Relaxed structures from a DFT study of these cases:
- an N vacancy with added 2 F near the interface of SiO2 on the polar faces of GaN
- an N vacancy near the interface of SiO2 on the polar faces of GaN

They can include metastable forms and reference structures, such as a clean host or a free molecule. Learned potentials proposed many of the starting structures, and made any amorphous part.

A periodic cell (F2Ga79H6N74O73Si33, net moment 1 μB), relaxed in r2SCAN:
267
Lattice="11.4786 0 0 -0.4415 11.4701 0 0.483 -0.349 25.1699" pbc="T T T"
N 2.298 8.875 0.436
N 8.456 7.231 0.509
N 4.594 11.139 0.593
N 9.376 4.21 0.696
N 6.248 4.911 0.745
N 3.224 5.761 0.713
N 0.115 6.505 0.713
N 5.409 8.04 0.682
N 1.012 3.498 0.843
N 10.707 9.591 0.823
N 7.718 10.381 0.833
N 1.885 0.489 0.854
N 10.312 1.219 0.9
N 7.193 1.954 0.893
N 4.111 2.755 0.966
Ga 10.252 7.762 1.247
Ga 4.073 9.377 1.212
Ga 3.721 0.912 1.337
Ga 8.012 5.461 1.266
Ga 1.88 7.087 1.257
Ga 7.196 8.577 1.321
Ga 1.027 10.117 1.317
Ga 6.755 0.141 1.375
Ga 8.973 2.46 1.432
Ga 2.763 4.027 1.437
Ga 11.119 4.763 1.352
Ga 4.997 6.232 1.371
Ga 0.561 1.736 1.494
Ga 5.88 3.217 1.527
Ga 9.449 10.919 1.481
N 1.906 7.072 3.237
N 10.254 7.804 3.238
N 4.098 9.345 3.216
N 6.752 0.15 3.338
N 3.688 0.921 3.321
N 11.145 4.747 3.309
N 8.06 5.525 3.257
N 4.99 6.285 3.314
N 7.19 8.564 3.275
N 1.031 10.099 3.275
N 0.583 1.71 3.413
N 8.948 2.469 3.385
N 5.873 3.223 3.441
N 2.768 4.008 3.371
N 9.413 10.878 3.405
Ga 1.92 0.413 3.945
Ga 0.129 6.545 3.879
Ga 8.508 7.291 3.929
Ga 5.417 8.077 3.925
Ga 2.356 8.838 3.921
Ga 10.745 9.578 3.922
Ga 10.287 1.203 4.011
Ga 7.19 1.926 4.011
Ga 4.088 2.708 3.999
Ga 1 3.505 3.994
Ga 9.376 4.27 3.96
Ga 6.318 5.028 3.986
Ga 3.221 5.801 3.951
Ga 7.632 10.344 3.961
Ga 4.547 11.107 3.956
N 0.149 6.537 5.844
N 1.911 0.422 5.894
N 1 3.493 5.927
N 9.375 4.275 5.915
N 6.313 5.032 5.939
N 3.24 5.793 5.901
N 8.518 7.307 5.899
N 5.437 8.071 5.904
N 2.367 8.842 5.883
N 10.759 9.606 5.869
N 7.631 10.346 5.917
N 4.554 11.111 5.924
N 10.286 1.197 5.956
N 7.176 1.936 5.951
N 4.089 2.722 5.95
Ga 3.665 0.92 6.548
Ga 0.599 1.696 6.546
Ga 8.941 2.481 6.536
Ga 2.758 4.021 6.549
Ga 11.152 4.765 6.531
Ga 1.908 7.058 6.512
Ga 10.311 7.823 6.464
Ga 1.043 10.117 6.526
Ga 9.407 10.854 6.517
Ga 6.76 0.149 6.581
Ga 5.867 3.243 6.563
Ga 8.063 5.539 6.594
Ga 4.992 6.297 6.591
Ga 7.196 8.574 6.572
Ga 4.124 9.332 6.579
N 10.365 7.857 8.395
N 6.774 0.147 8.548
N 3.667 0.926 8.499
N 0.605 1.684 8.501
N 8.918 2.484 8.465
N 5.859 3.255 8.515
N 2.727 4.034 8.486
N 11.14 4.75 8.481
N 1.924 7.057 8.45
N 1.073 10.141 8.482
N 9.409 10.851 8.463
N 8.051 5.557 8.578
N 4.998 6.292 8.568
N 7.218 8.567 8.557
N 4.147 9.326 8.558
Ga 10.265 1.201 9.001
Ga 0.162 6.539 9.046
Ga 7.167 1.963 9.145
Ga 4.054 2.752 9.059
Ga 9.374 4.245 9.139
Ga 8.622 7.343 9.103
Ga 2.339 8.818 9.127
Ga 10.793 9.644 9.084
Ga 4.55 11.145 9.145
Ga 1.927 0.43 9.2
Ga 0.98 3.479 9.159
Ga 3.212 5.791 9.192
Ga 7.679 10.346 9.203
Ga 6.276 5.008 9.264
Ga 5.476 8.042 9.253
N 10.217 1.193 10.882
N 3.947 2.763 10.937
N 0.108 6.552 10.958
N 10.861 9.674 11.044
N 7.111 1.956 11.098
N 0.884 3.438 11.136
N 9.326 4.193 11.073
N 3.164 5.791 11.113
N 2.328 8.811 11.07
N 4.518 11.16 11.141
N 7.725 10.338 11.181
N 1.93 0.443 11.262
N 6.137 4.903 11.302
F 7.794 7.019 11.259
N 5.425 8.075 11.281
Ga 10.301 7.877 11.373
Ga 4.064 9.354 11.504
Ga 0.433 1.601 11.644
Ga 6.775 0.173 11.748
Ga 8.922 2.379 11.682
Ga 5.655 3.079 11.739
Ga 11.086 4.804 11.674
Ga 9.542 10.915 11.681
Ga 3.719 1.064 11.753
Ga 2.671 4.008 11.781
Ga 1.832 7.03 11.831
Ga 7.911 5.166 11.904
Ga 1.097 10.089 11.883
Ga 4.851 6.27 11.991
Ga 7.127 8.716 12.102
F 9.248 8.251 12.807
O 10.939 0.259 13.179
O 4.813 2.075 13.223
H 2.652 3.947 13.301
H 1.664 7.017 13.338
O 11.065 5.331 13.392
O 6.643 0.048 13.518
O 9.001 1.996 13.453
O 8.377 5.391 13.576
O 1.485 9.797 13.624
O 4.746 6.285 13.815
O 6.943 9.006 13.854
Si 9.838 0.88 14.271
Si 9.794 5.382 14.355
Si 6.948 10.49 14.505
O 8.467 11.09 14.747
Si 4.884 2.501 14.821
O 6.078 3.626 14.876
O 3.221 8.127 14.864
Si 2.385 9.514 14.919
O 3.509 10.698 14.954
Si 3.897 6.679 15.139
O 3.428 3.042 15.256
O 9.845 4.086 15.308
O 9.796 6.692 15.329
O 2.704 5.576 15.386
O 10.628 1.572 15.501
O 5.252 1.304 15.826
O 0.873 3.548 15.779
Si 2.397 4.085 15.947
O 6.045 10.455 15.853
O 7.449 5.758 16.044
Si 4.612 11.182 16.045
Si 10.826 3.085 16.081
Si 6.8 4.257 16.2
O 1.532 9.531 16.278
Si 8.631 6.844 16.433
O 4.779 6.782 16.538
O 8.267 8.429 16.622
O 7.817 3.168 16.822
O 10.518 9.859 16.867
O 5.603 4.434 17.285
O 2.643 4.078 17.523
Si 0.513 9.579 17.506
Si 9.042 9.579 17.481
O 4.043 10.841 17.515
O 10.31 3.11 17.636
O 8.13 10.904 17.696
Si 5.27 5.922 17.849
O 9.154 6.391 17.901
Si 8.753 3.088 18.153
O 0.546 8.165 18.32
O 0.94 10.789 18.52
O 6.612 6.399 18.677
Si 2.75 4.846 18.92
O 4.066 5.802 18.92
Si 4.804 -0.209 19.046
Si 7.964 0.198 19.012
O 8.457 1.728 18.955
O 9.381 9.11 19.004
O 6.375 0.113 19.102
O 8.327 4.308 19.149
Si 8.136 5.921 19.075
O 1.452 5.777 19.17
O 4.011 1.17 19.355
Si 0.985 7.263 19.595
O 2.877 3.649 19.978
O 3.952 10.02 20.022
Si 1.166 -0.162 20.05
O 1.635 1.368 20.308
Si 3.101 2.097 20.329
O 2.253 7.98 20.293
Si 9.423 10.039 20.34
O 8.089 10.941 20.353
O 10.646 11.096 20.411
O 8.585 6.589 20.473
O 11.226 7.063 20.641
Si 2.814 9.341 20.961
O 1.594 10.4 21.064
Si 9.774 7.32 21.295
O 9.531 8.913 21.478
O 3.909 2.217 21.723
O 5.354 0.064 22.313
O 3.231 8.949 22.488
Si 4.826 1.489 22.815
O 9.667 6.738 22.832
O 5.738 8.974 23.394
O 4.923 4.487 23.5
O 11.072 4.589 23.539
O 1.106 7.664 23.515
O 9.775 2.239 23.613
O 6.041 2.251 23.584
O 8.363 4.422 23.627
O 2.329 5.062 23.557
O 1.129 1.213 23.73
O 6.978 6.578 23.654
O 7.79 -0.231 23.791
O 4.281 6.926 23.796
Si 2.272 8.717 23.792
O 8.333 8.651 23.816
Ga 5.603 10.715 23.757
O 9.918 10.671 23.818
Ga 0.758 5.91 23.919
Si 8.533 7.065 23.937
O 1.616 10.213 23.886
O 3.715 1.014 23.97
Si 9.791 3.779 24.04
Ga 6.605 4.02 23.963
Ga 10.861 0.911 24.094
Si 3.78 5.4 24.084
Si 5.739 7.576 24.079
Si 8.449 10.186 24.23
Si 2.309 0.29 24.264
H 7.645 1.576 25.036
H 1.508 3.096 24.989
H 11.138 9.363 24.976
H 4.681 2.437 25.121

A periodic cell (F2Ga79H6N74O73Si33, charge +1), relaxed in HSE06:
267
Lattice="11.4786 0 0 -0.4415 11.4701 0 0.483 -0.349 25.1699" pbc="T T T"
N 8.473 7.199 0.52
N 2.319 8.843 0.456
N 4.608 11.11 0.614
N 9.398 4.177 0.713
N 3.242 5.727 0.723
N 0.138 6.473 0.73
N 5.426 8.011 0.699
N 6.264 4.875 0.761
N 10.725 9.554 0.842
N 1.901 0.449 0.873
N 10.331 1.183 0.918
N 7.213 1.919 0.91
N 1.03 3.458 0.86
N 7.734 10.35 0.864
N 4.126 2.714 0.982
Ga 4.089 9.347 1.222
Ga 8.03 5.426 1.265
Ga 1.901 7.055 1.268
Ga 10.27 7.726 1.256
Ga 7.214 8.542 1.327
Ga 1.044 10.078 1.328
Ga 6.769 0.107 1.389
Ga 3.734 0.874 1.355
Ga 8.993 2.423 1.439
Ga 2.782 3.99 1.439
Ga 11.143 4.73 1.361
Ga 5.013 6.2 1.37
Ga 0.579 1.696 1.508
Ga 5.895 3.177 1.529
Ga 9.471 10.883 1.495
N 4.111 9.307 3.229
N 3.699 0.875 3.342
N 11.17 4.709 3.322
N 8.079 5.481 3.265
N 5.003 6.247 3.316
N 1.921 7.035 3.255
N 10.271 7.762 3.255
N 7.21 8.523 3.288
N 1.044 10.055 3.293
N 6.77 0.107 3.354
N 0.602 1.664 3.432
N 8.971 2.419 3.396
N 5.887 3.174 3.446
N 2.786 3.967 3.377
N 9.438 10.832 3.422
Ga 9.401 4.22 3.948
Ga 3.236 5.759 3.947
Ga 0.146 6.506 3.89
Ga 8.527 7.247 3.93
Ga 5.431 8.038 3.915
Ga 2.372 8.802 3.933
Ga 10.764 9.531 3.939
Ga 1.933 0.363 3.963
Ga 10.309 1.153 4.024
Ga 7.21 1.883 4.009
Ga 4.101 2.664 3.998
Ga 1.021 3.461 3.996
Ga 6.328 4.982 3.962
Ga 7.656 10.305 3.962
Ga 4.564 11.066 3.963
N 1.923 0.362 5.922
N 1.021 3.444 5.933
N 9.407 4.209 5.904
N 6.313 4.975 5.913
N 3.253 5.746 5.9
N 0.161 6.497 5.87
N 8.531 7.252 5.916
N 5.447 8.031 5.898
N 2.381 8.807 5.904
N 10.777 9.543 5.898
N 7.662 10.306 5.927
N 4.575 11.066 5.937
N 10.313 1.133 5.978
N 7.199 1.89 5.953
N 4.096 2.669 5.954
Ga 8.968 2.42 6.529
Ga 5.876 3.188 6.537
Ga 2.775 3.975 6.546
Ga 11.176 4.714 6.523
Ga 8.07 5.449 6.525
Ga 1.933 7.018 6.505
Ga 10.322 7.773 6.491
Ga 7.202 8.54 6.536
Ga 9.438 10.792 6.547
Ga 6.783 0.104 6.574
Ga 3.679 0.868 6.551
Ga 0.622 1.651 6.556
Ga 5.008 6.253 6.56
Ga 4.141 9.291 6.579
Ga 1.048 10.063 6.566
N 1.951 7.025 8.443
N 6.804 0.099 8.546
N 3.68 0.867 8.51
N 0.637 1.644 8.519
N 8.954 2.414 8.465
N 5.865 3.193 8.49
N 2.745 3.992 8.492
N 11.167 4.702 8.48
N 8.049 5.431 8.498
N 5.024 6.255 8.537
N 10.312 7.778 8.462
N 7.235 8.534 8.535
N 1.056 10.067 8.545
N 9.457 10.768 8.51
N 4.179 9.284 8.573
Ga 8.552 7.216 8.887
Ga 10.305 1.132 9.002
Ga 4.069 2.699 9.044
Ga 0.184 6.504 9.015
Ga 7.189 1.921 9.114
Ga 9.408 4.177 9.101
Ga 2.376 8.776 9.136
Ga 4.583 11.108 9.142
Ga 1.94 0.374 9.212
Ga 1.003 3.438 9.171
Ga 6.276 4.944 9.203
Ga 3.244 5.753 9.164
Ga 5.513 7.994 9.222
Ga 10.793 9.521 9.202
Ga 7.708 10.309 9.207
F 8.517 6.926 10.825
N 10.276 1.129 10.881
N 3.99 2.736 10.925
N 0.218 6.528 10.889
N 7.147 1.96 11.064
N 9.396 4.147 11.057
N 3.263 5.764 11.091
N 2.434 8.787 11.088
N 4.574 11.132 11.147
N 0.91 3.421 11.193
N 6.207 4.913 11.234
N 10.878 9.49 11.212
N 7.768 10.356 11.189
N 1.964 0.407 11.275
N 5.583 8.024 11.268
Ga 4.183 9.311 11.485
Ga 8.969 2.333 11.63
Ga 11.128 4.832 11.611
Ga 6.818 0.195 11.742
Ga 3.762 1.038 11.748
Ga 0.466 1.563 11.686
Ga 5.701 3.077 11.715
Ga 9.603 10.867 11.713
Ga 2.732 3.989 11.769
Ga 7.984 5.161 11.786
Ga 1.947 6.992 11.771
Ga 10.568 7.674 11.9
Ga 1.17 10.049 11.901
Ga 4.938 6.247 11.986
Ga 7.165 8.804 12.162
F 9.002 8.23 12.762
O 10.668 6.011 13.085
O 10.973 0.312 13.196
O 4.811 2.118 13.215
H 2.705 4.003 13.295
H 1.649 6.988 13.277
O 9.007 2.024 13.404
O 6.683 0.176 13.514
O 8.165 5.526 13.501
O 1.472 9.791 13.658
O 4.769 6.345 13.797
O 6.856 9.132 13.882
Si 9.846 0.945 14.252
Si 9.585 5.633 14.256
Si 6.939 10.614 14.524
O 8.488 11.153 14.735
Si 4.851 2.554 14.81
O 3.24 8.17 14.838
O 6.016 3.705 14.862
O 9.984 4.245 14.946
Si 2.391 9.542 14.947
O 3.499 10.737 14.993
Si 3.922 6.733 15.123
O 3.398 3.093 15.248
O 9.64 6.844 15.315
O 2.729 5.634 15.357
O 10.603 1.719 15.45
O 0.875 3.673 15.674
O 5.206 1.376 15.832
Si 10.815 3.259 15.928
Si 2.395 4.16 15.932
O 6.053 10.591 15.872
O 7.384 5.845 16.023
Si 5.038 -0.214 16.074
Si 6.739 4.341 16.175
O 1.538 9.533 16.302
O 4.777 6.834 16.532
Si 8.515 6.955 16.466
O 7.825 3.287 16.718
O 8.185 8.532 16.675
O 10.517 9.846 16.854
O 5.579 4.49 17.293
O 10.271 3.375 17.46
O 2.57 4.157 17.513
Si 0.505 9.576 17.519
Si 9.043 9.649 17.5
O 4.07 10.892 17.547
O 8.171 10.994 17.683
Si 5.239 5.978 17.856
O 9.094 6.47 17.89
Si 8.75 3.21 18.057
O 0.538 8.155 18.31
O 0.908 10.784 18.539
O 6.576 6.46 18.681
O 8.518 1.828 18.834
Si 2.727 4.878 18.933
O 4.027 5.852 18.907
Si 8.012 0.305 18.984
O 9.392 9.199 19.02
Si 4.861 -0.178 19.078
O 6.425 0.193 19.101
O 8.291 4.372 19.096
Si 8.098 5.982 19.076
O 1.436 5.794 19.251
O 4.049 1.183 19.397
Si 0.976 7.298 19.617
O 2.921 3.661 19.955
O 4.028 10.028 20.034
Si 1.198 -0.14 20.066
O 1.649 1.402 20.278
Si 3.121 2.115 20.34
O 2.248 8.042 20.273
O 8.156 11.088 20.335
Si 9.433 10.109 20.366
O 8.569 6.629 20.467
O 10.703 11.096 20.496
O 11.203 7.149 20.651
Si 2.863 9.368 20.961
O 1.688 10.472 21.063
Si 9.745 7.372 21.3
O 9.453 8.956 21.483
O 3.897 2.222 21.752
O 5.37 0.07 22.334
O 3.25 8.933 22.483
Si 4.822 1.485 22.833
O 9.651 6.754 22.819
O 5.737 8.958 23.421
O 4.96 4.51 23.493
O 1.15 7.627 23.531
O 6.026 2.249 23.61
O 9.806 2.224 23.631
O 11.072 4.593 23.556
O 2.355 5.026 23.573
O 8.382 4.41 23.657
O 6.981 6.558 23.669
O 7.801 -0.255 23.831
O 1.143 1.168 23.759
O 4.278 6.923 23.826
Si 2.311 8.683 23.798
Ga 5.614 10.702 23.768
Ga 0.792 5.88 23.933
Si 8.534 7.041 23.948
O 8.319 8.626 23.857
O 1.65 10.175 23.904
O 9.921 10.64 23.855
O 3.723 0.988 23.988
Ga 6.621 4.006 23.973
Ga 10.873 0.881 24.108
Si 9.811 3.761 24.056
Si 3.801 5.384 24.093
Si 5.747 7.558 24.096
Si 2.326 0.252 24.283
Si 8.455 10.158 24.264
H 1.525 3.047 25.009
H 11.157 9.327 24.997
H 7.666 1.535 25.056
H 4.702 2.382 25.138

A periodic cell (F2Ga79H6N74O73Si33, net moment 1 μB), relaxed in HSE06:
267
Lattice="11.4786 0 0 -0.4415 11.4701 0 0.483 -0.349 25.1699" pbc="T T T"
N 2.293 8.882 0.442
N 8.453 7.239 0.497
N 4.587 11.144 0.6
N 9.371 4.216 0.698
N 6.24 4.914 0.743
N 3.216 5.765 0.711
N 0.112 6.511 0.717
N 5.404 8.044 0.685
N 1.004 3.501 0.847
N 10.702 9.597 0.825
N 7.711 10.38 0.835
N 1.88 0.494 0.859
N 10.305 1.226 0.902
N 7.187 1.958 0.893
N 4.101 2.757 0.966
Ga 10.247 7.769 1.243
Ga 4.066 9.382 1.212
Ga 3.714 0.917 1.344
Ga 8.005 5.469 1.253
Ga 1.874 7.093 1.257
Ga 7.192 8.577 1.314
Ga 1.02 10.123 1.318
Ga 6.75 0.145 1.372
Ga 8.966 2.465 1.429
Ga 2.755 4.03 1.435
Ga 11.114 4.769 1.351
Ga 4.988 6.235 1.362
Ga 0.553 1.74 1.497
Ga 5.871 3.218 1.519
Ga 9.445 10.925 1.476
N 8.049 5.532 3.249
N 1.894 7.081 3.236
N 10.243 7.811 3.235
N 4.081 9.353 3.213
N 6.74 0.158 3.333
N 3.674 0.926 3.325
N 11.137 4.755 3.306
N 4.974 6.29 3.303
N 7.179 8.57 3.27
N 1.017 10.105 3.276
N 0.572 1.715 3.416
N 8.939 2.473 3.381
N 5.859 3.225 3.432
N 2.757 4.014 3.369
N 9.405 10.885 3.398
Ga 1.906 0.416 3.949
Ga 9.368 4.273 3.946
Ga 3.206 5.808 3.945
Ga 0.118 6.552 3.876
Ga 8.498 7.297 3.92
Ga 5.398 8.082 3.906
Ga 2.34 8.846 3.923
Ga 10.732 9.585 3.92
Ga 7.625 10.356 3.947
Ga 10.276 1.206 4.011
Ga 7.18 1.934 4.003
Ga 4.076 2.714 3.994
Ga 0.988 3.511 3.992
Ga 6.302 5.031 3.963
Ga 4.536 11.114 3.951
N 0.132 6.546 5.84
N 1.893 0.423 5.899
N 7.165 1.949 5.942
N 4.072 2.728 5.945
N 0.983 3.501 5.924
N 9.368 4.276 5.898
N 6.286 5.034 5.911
N 3.219 5.801 5.894
N 8.5 7.315 5.896
N 5.404 8.079 5.879
N 2.341 8.852 5.886
N 10.741 9.611 5.867
N 7.621 10.368 5.9
N 4.541 11.121 5.918
N 10.272 1.198 5.957
Ga 3.647 0.926 6.542
Ga 0.583 1.704 6.545
Ga 8.931 2.487 6.531
Ga 2.742 4.028 6.542
Ga 11.139 4.777 6.531
Ga 8.038 5.523 6.542
Ga 1.889 7.064 6.513
Ga 10.306 7.833 6.462
Ga 7.158 8.601 6.514
Ga 1.014 10.123 6.541
Ga 9.396 10.856 6.528
Ga 6.747 0.164 6.57
Ga 5.85 3.249 6.552
Ga 4.973 6.302 6.569
Ga 4.098 9.345 6.565
N 1.893 7.066 8.449
N 10.316 7.854 8.399
N 6.762 0.167 8.535
N 3.646 0.932 8.493
N 0.591 1.692 8.496
N 8.913 2.499 8.459
N 5.846 3.264 8.503
N 2.712 4.042 8.475
N 11.123 4.769 8.477
N 8.018 5.542 8.518
N 4.981 6.298 8.541
N 7.168 8.604 8.487
N 4.117 9.346 8.545
N 1.023 10.137 8.502
N 9.4 10.846 8.479
Ga 8.544 7.339 8.853
Ga 10.252 1.208 9.001
Ga 4.041 2.761 9.043
Ga 7.166 1.981 9.137
Ga 9.357 4.269 9.134
Ga 0.125 6.561 9.076
Ga 2.31 8.827 9.117
Ga 4.542 11.166 9.129
Ga 1.905 0.432 9.197
Ga 0.963 3.49 9.15
Ga 3.195 5.8 9.175
Ga 5.447 8.054 9.197
Ga 10.752 9.606 9.151
Ga 7.658 10.358 9.191
Ga 6.263 5.016 9.252
F 8.783 7.589 10.694
N 10.207 1.223 10.88
N 3.961 2.781 10.92
N 0.127 6.562 10.971
N 7.127 1.989 11.088
N 0.884 3.441 11.12
N 9.306 4.272 11.057
N 3.193 5.795 11.097
N 2.324 8.828 11.058
N 10.831 9.645 11.124
N 4.529 11.178 11.13
N 5.422 8.084 11.217
N 7.709 10.353 11.165
N 1.935 0.457 11.254
N 6.176 4.943 11.278
Ga 4.061 9.372 11.436
Ga 0.431 1.612 11.642
Ga 6.787 0.208 11.737
Ga 3.728 1.086 11.733
Ga 8.931 2.45 11.689
Ga 5.671 3.11 11.71
Ga 11.088 4.816 11.657
Ga 9.529 10.95 11.67
Ga 2.672 4.016 11.76
Ga 1.863 7.023 11.801
Ga 10.494 7.862 11.873
Ga 1.1 10.114 11.891
Ga 7.911 5.206 12.034
Ga 4.879 6.281 11.977
Ga 7.041 8.743 12.084
F 7.573 6.991 12.583
O 10.974 0.292 13.161
O 4.825 2.091 13.195
H 2.658 3.94 13.284
H 1.683 7.033 13.317
O 9.101 2.058 13.447
O 11.072 5.227 13.407
O 6.707 0.154 13.514
O 1.509 9.79 13.624
O 8.445 4.799 13.674
O 4.736 6.322 13.797
O 7.149 9.168 13.812
Si 9.913 0.946 14.27
Si 9.814 5.239 14.39
Si 7.02 10.611 14.502
Si 4.905 2.484 14.8
O 8.517 11.212 14.802
O 6.084 3.607 14.888
O 3.199 8.101 14.906
Si 2.393 9.5 14.926
O 3.54 10.658 14.954
Si 3.897 6.662 15.14
O 9.66 6.696 15.135
O 3.457 3.026 15.233
O 2.716 5.544 15.364
O 10.725 1.608 15.492
O 10.043 4.202 15.579
O 5.251 1.287 15.805
O 6.082 10.486 15.821
O 0.985 3.467 15.936
Si 2.477 4.066 15.979
O 7.413 5.765 16.002
Si 4.635 11.169 16.035
Si 10.934 3.049 16.21
Si 6.831 4.243 16.189
O 1.528 9.548 16.274
Si 8.608 6.842 16.35
O 4.776 6.734 16.541
O 8.284 8.427 16.598
O 7.892 3.185 16.795
O 10.524 9.844 16.872
O 5.669 4.412 17.311
O 2.819 4.113 17.53
Si 0.52 9.575 17.506
Si 9.047 9.566 17.478
O 4.078 10.829 17.507
O 10.358 2.96 17.736
O 8.136 10.888 17.711
O 9.18 6.368 17.798
Si 5.318 5.902 17.851
Si 8.776 3.057 18.159
O 0.574 8.163 18.32
O 0.944 10.787 18.514
O 6.67 6.407 18.64
Si 2.831 4.858 18.939
Si 4.811 -0.225 19.044
Si 7.962 0.176 19.023
O 8.389 1.722 18.961
O 4.154 5.8 18.973
Si 8.194 5.918 19.009
O 9.39 9.099 18.998
O 6.38 0.061 19.132
O 8.385 4.309 19.122
O 1.519 5.78 19.145
O 4.027 1.161 19.346
Si 1.019 7.251 19.586
Si 1.174 -0.166 20.041
O 2.89 3.642 19.98
O 3.942 10.016 20.022
O 1.657 1.357 20.3
Si 3.119 2.09 20.318
O 2.274 7.97 20.298
Si 9.443 10.031 20.33
O 8.645 6.593 20.401
O 8.111 10.932 20.358
O 10.655 11.097 20.396
O 11.263 7.037 20.634
Si 2.813 9.336 20.964
O 1.588 10.385 21.054
Si 9.803 7.311 21.267
O 9.575 8.902 21.46
O 3.919 2.209 21.713
O 5.356 0.072 22.333
O 3.223 8.952 22.494
Si 4.822 1.495 22.819
O 9.645 6.736 22.802
O 5.735 8.98 23.406
O 4.927 4.515 23.494
O 11.062 4.61 23.549
O 1.107 7.67 23.532
O 6.024 2.267 23.591
O 9.782 2.256 23.615
O 8.358 4.43 23.638
O 2.332 5.072 23.557
O 1.125 1.214 23.746
O 6.974 6.591 23.654
O 7.786 -0.226 23.811
O 4.275 6.941 23.808
Si 2.271 8.723 23.801
O 8.336 8.66 23.805
Ga 5.602 10.719 23.768
O 9.909 10.681 23.834
Ga 0.765 5.915 23.924
Si 8.53 7.074 23.92
O 1.622 10.22 23.894
O 3.706 1.024 23.97
Si 9.788 3.792 24.043
Ga 6.599 4.03 23.96
Ga 10.855 0.92 24.096
Si 3.779 5.412 24.084
Si 5.736 7.582 24.084
Si 8.444 10.189 24.236
Si 2.307 0.296 24.272
H 7.64 1.577 25.039
H 1.5 3.093 24.996
H 11.136 9.37 24.98
H 4.669 2.43 25.123
